DFT results

r²SCAN run on SrIn2 (P63/mmc) (remark: metallic, and in good metals electrons carry most of the heat) finished: electron thermal conductivity ke at room temperature (WF law) = 17 W/(m·K), Pugh's ratio B/G = 1.25, longitudinal speed of sound = 3.72 km s⁻¹, transverse wave speed cT = 2.32 km s⁻¹, mean sound velocity vm = 2.55 km s⁻¹, Debye characteristic temperature = 245 K, glass limit of κ_lat = 0.48 W/(m·K)
r²SCAN run on strontium stannate (Cmcm) finished: compression modulus = 143 GPa
r²SCAN run on Ir₂Zn₃Sn₂ intermetallic (P6₃/mmc) finished: interband ε2 at 0.5 eV = 89, interband ε2 at 0.75 eV = 42, interband ε2 at 1 eV = 29, interband ε2 at 1.25 eV = 15, interband ε2 at 1.5 eV = 10, interband ε2 at 2 eV = 9.2
r2SCAN+U+rVV10 run on Ba₂FeCl₆ (barium iron chloride) (P2₁/c) finished: total magnetic moment per atom = 0.00 μB per atom